Calculated properties

gas-phase reaction Mo(CH2CHCH2)Cp(CO)2 → Mo(CH2CHCH2)(CO)2 + Cp by r²SCAN-D4//PBE0-D3(BJ) (remark: not checked against measurements; a ground state's spin is unsure) -> reaction enthalpy ΔrH at T = 298 K 451.2 kJ/mol
borosilicate glass with four B to 15 Si (modelled as Si30B8O72), reaction Si-O + H2O → Si-OH + H-O of one molecule with one Si-O bond, at one 1.63 Å bond picked as typical, with the attacked Si bonded to 4 O, and the leaving O to 2 Si at an angle of 124° to the bond by rev-vdW-DF2 on r²SCAN+rVV10 geometries (remark: the same calculation in r2SCAN+rVV10 missed its lab check on reaction energies; the glass is a bond-switching model) -> E(product) − E(empty glass) − E(free molecule) 0.32 eV
ZnO (P63mc) with Sr on 2.78% of the Zn sites (1.2×10²¹ cm⁻³), periodic array of neutral dopants, at the undoped r2SCAN lattice, no spin-orbit coupling by HSE06 on r²SCAN geometries (remark: this method missed its lab check) -> calculated doping-induced band gap change between the host-like band edges 0.073 eV
InAs (space group No. 216), pure-edge Lomer dislocation with b = a/2⟨110⟩, Burgers vector 1/2⟨110⟩, line along ⟨110⟩, glide plane (001), core structure: 5/7 ring, dipole array with cores 21 Å apart by HSE06 on r²SCAN geometries (remark: not checked against measurements; the cell has little or no gap, so it may not be converged; an electronic state is unsure; the crystal between the cell's cores is strongly sheared) -> mean line energy of the As and In cores, including core and elastic contributions 0.857 eV/Å
the aqueous cleavage of the Si-Si bond of Si(OH)3-SiH3 (a cluster model of silicon) by HF2⁻, 4 further explicit waters, etchant at 1 mol/L, associative path by ωB97M-V/SMD//B3LYP-D4 (remark: this method missed its lab check) -> ΔG‡ at 25 °C (maximum rise in G from the reactants or any prior minimum) 49.7 kJ/mol, log10 of the pseudo-first-order Eyring rate constant per bond in s⁻¹ at 25 °C and 1 mol/L etchant 4.1, base-10 logarithm of the second-order rate constant per bond in L/(mol·s) from the Eyring equation at 25 °C and infinite dilution 4.1
amorphous Si2N2O, one Kr atom by transition-state theory on r²SCAN+rVV10 (remark: not checked against measurements; a learned potential made the glass; uncertain by an order of magnitude or more; a real film may be far more permeable) -> decadic logarithm of the gas permeability coefficient in mol/(m s Pa), low-concentration limit, 25 °C, median of 5 model cells -124.3, decadic logarithm of the gas permeability coefficient in mol/(m s Pa), low-concentration limit, 200 °C, median of 5 model cells -83.8, decadic logarithm of the gas permeability coefficient in mol/(m s Pa), low-concentration limit, 400 °C, median of 5 model cells -63.3, decadic logarithm of the gas permeability coefficient in mol/(m s Pa), low-concentration limit, 900 °C, median of 5 model cells -42.5
H loss from adsorbed cyclo[CCCHCHCH] to give adsorbed cyclo[CCCCHCH] and adsorbed H on Sc/Si-terminated ScSi(010) (axes ordered c < a < b) by r²SCAN+rVV10//rev-vdW-DF2 (remark: the same calculation in rev-vdW-DF2 missed its lab check; the barrier may be too low, as DFT didn't follow the whole path) -> barrier height from the adsorbed reactant to the transition state 1.43 eV
solid ruthenium (space group P63/mmc), etch reaction Ru(s) + 2 HCl(g) + 2 PMe3(g) → RuCl2(PMe3)2(g) + H2(g) by rev-vdW-DF2//r²SCAN+rVV10 (remark: only r2SCAN+rVV10 has a lab check's verdict) -> overall energy of reaction per atom etched -1.10 eV
reaction N2H4* + F* → NH2NH* + HF* on the N/Ti-terminated TiN(100) surface by RPBE//rev-vdW-DF2 (remark: freeing the products takes more than this barrier; only an estimate, as no saddle converged; a reactant or product has no intact minimum) -> E_act vs. separately adsorbed reactants 1.27 eV
an isolated pair of neutral Kr and La atoms, lowest electronic state found, the interaction energy over the bare nuclei's repulsion by scalar-relativistic r²SCAN (remark: not checked against measurements) -> screening function φ(0.8 Å) 0.0160, screening function φ(0.9 Å) 0.0115, screening function φ(1 Å) 0.00862
bare Cu2O(111), ordered monolayer of the phosphonic acid C18H39O3P (R-PO(OH)2 → RPO3H* + H*, R = octadecyl, H* on a surface anion) by BEEF-vdW on rev-vdW-DF2 geometries (remark: not checked against measurements; a non-stoichiometric surface may be more stable; a small difference, which magnifies errors; at one density or more, not every molecule is bonded to the surface; at one density or more, protons moved, so the layer isn't quite the equation's product; at one density or more, includes a rearrangement of the surface) -> reaction energy ΔEr per molecule inserted into the monolayer (from 3.23 to 4.84 molecules/nm², negative if downhill) -1.5 eV
gaseous Mo(C2H4)(CO)5, name: pentacarbonyl(ethylene)molybdenum by binary-encounter-Bethe (BEB) theory on Hartree-Fock orbitals with an ωB97M-V threshold (remark: not checked against measurements; Hartree-Fock's electronic state may differ from DFT's) -> maximum of the total ionization cross section σ_ion(E) for electron collisions 22.7 Å², electron energy at the peak of the ionisation cross section 87 eV
amorphous SiO2 with 4.1 OH/nm², reaction [C4H10O3P]* + Mo(cht)(CO)3 → [C4H10O3P]Mo(cht)(CO)2* + CO (Mo(cht)(CO)3 = tricarbonyl(cycloheptatriene)molybdenum) at a full inhibitor layer of butylphosphonic acid (bound by BuPO3H2 + OH* → PC4H10O3* + H2O; 3.4 per nm²), surface cell area 1.45 nm², p = 10 Pa by transition-state theory on r²SCAN+rVV10 (remark: not checked against measurements; a spectator ligand has slipped on or left its metal; an unconfirmed saddle; one patch of a glass that a learned potential made; the separated products may be too high; the slab has a lower form; with estimated vibrations) -> log10 of the net turnover frequency in s⁻¹ at 150 °C, neglecting competing reactions -16.1, log10 of the net turnover frequency in s⁻¹ at 250 °C, neglecting competing reactions -13.0, log10 of the net turnover frequency in s⁻¹ at 350 °C, neglecting competing reactions -10.9
first intermediate in the aqueous cleavage of the Si-N bond of Si(NHSiH3)(OSiH3)(OH)-NHSiH3 (a cluster model of silicon oxynitride) by acid hydrolysis with H3O⁺, 3 further explicit waters, etchant at 1 mol/L, associative path; at this point: adduct by B3LYP-D4/C-PCM -> interatomic distance r(Si-N) for the bond to the departing group 1.976 Å
freestanding Hf0.5Zr0.5O2 membrane with (110) faces and 8 cation layers, derived from the polar oIII polymorph (Pca2_1), polar axis c, Hf and Zr in alternate planes, with 1 × (3 O replaced by 2 N) on each face per 37 Å² cell by r²SCAN+rVV10 (remark: not checked against measurements) -> Δd_1,2/d_bulk (cation layers counted from the higher-vacuum-level face) -14.8 %, Δd_2,3/d_bulk (cation layers counted from the higher-vacuum-level face) 2.3 %, Δd_3,4/d_bulk (cation layers counted from the higher-vacuum-level face) 1.3 %, Δd_4,5/d_bulk (cation layers counted from the higher-vacuum-level face) -0.7 %, Δd_5,6/d_bulk (cation layers counted from the higher-vacuum-level face) 3.0 %, Δd_6,7/d_bulk (cation layers counted from the higher-vacuum-level face) -1.3 %
AlN(10-10) + 6.5 Cl/nm² (adsorbed on the bare surface), reaction HCl(g) → Cl(surface) + 1/2 H2(g), 0.93 nm^2 surface supercell by r²SCAN+rVV10 (remark: not checked against measurements; a rebuilt layer, which a real surface needn't reach) -> mean reaction energy between zero coverage and this coverage -1.39 eV
Al–acac bond scission (Al(acac)Cl2* → AlCl2* + acac*) over Al/Ni-terminated NiAl(110), acac: acetylacetonate by harmonic transition-state theory on RPBE//rev-vdW-DF2 -> base-10 logarithm of the per-site reverse rate constant in s⁻¹ at 300 °C and unit coverages 7.9, log₁₀ of the surface reaction probability per collision from the gas phase at 300 °C -16.3
amorphous oxide with a metal composition of In:Ga:Zn = 1:1:4, O atom (neighbours Ga at 1.90 Å (which has 4 O), Zn at 1.94 Å (4 O), Zn at 1.98 Å (3 O), Zn at 2.06 Å (4 O); 3.45 Å from the defect) at an O vacancy (charge 0; the missing O was bonded to 4 Zn; nearest metals Zn at 1.5 Å, Zn at 1.8 Å, Zn at 1.9 Å, Zn at 2.8 Å and Zn at 3.3 Å) by r²SCAN with a full core hole (remark: such values missed their lab check; a learned potential made the glass) -> chemical shift of the O K absorption edge onset vs. the same atom with the defect absent 0.30 eV, change in oxygen K-edge X-ray absorption centroid energy from that of the same atom without the defect 0.05 eV
gas-phase dissociative ionization e⁻ + AsH2(NEtMe) → AsH2 + NEtMe⁺ (rearranged) + 2 e⁻ by ωB97M-V//ωB97X-D3(BJ) (remark: not checked against measurements) -> 0 K thermochemical threshold energy 7.40 eV
free pair of neutral nitrogen and cesium atoms, lowest-energy state found, ratio of the interatomic potential to the unscreened nuclear repulsion by scalar-relativistic r²SCAN (remark: not checked against measurements) -> screening function φ(1.1 Å) 0.00832, screening function φ(1.2 Å) 0.00542, screening function φ(1.3 Å) 0.00344, screening function φ(1.4 Å) 0.00213, screening function φ(1.5 Å) 0.00127, screening function φ(1.6 Å) 0.000731
TaIr (space group No. 51), r2SCAN-relaxed structure, b < c < a by r²SCAN+SOC -> Sharvin conductance per unit area through the (111) plane 0.938 ×10¹⁵ S/m²
gas-phase dissociative ionization e⁻ + SiH2(NsBu2) → SiH(NsBu2)⁺ + H + 2 e⁻ by ωB97M-V//ωB97X-D3(BJ) (remark: not checked against measurements) -> 0 K thermochemical threshold energy 9.65 eV
oxidation of the Si–Sn bond in the SiGeSn cluster model SiH2(OH)-SnH3 by HO2⁻ in water, stepwise oxidation mechanism, 3 additional explicit waters, etchant concentration 1 mol/L by ωB97M-V/SMD//B3LYP-D4 (remark: this method missed its lab check; the change with temperature is unreliable) -> ΔG‡ at 80 °C (maximum rise in G from the reactants or any prior minimum) 39.7 kJ/mol, log10 of the pseudo-first-order Eyring rate constant per bond in s⁻¹ at 80 °C and 1 mol/L etchant 7.0
reaction Al(Me-amd)(CH3)* → Al(CH3)* + Me-amd* on Cu(111), Me-amd: N,N'-dimethylacetamidinate by rev-vdW-DF2 (remark: this method missed its lab check) -> barrier height from the adsorbed reactant to the transition state 1.05 eV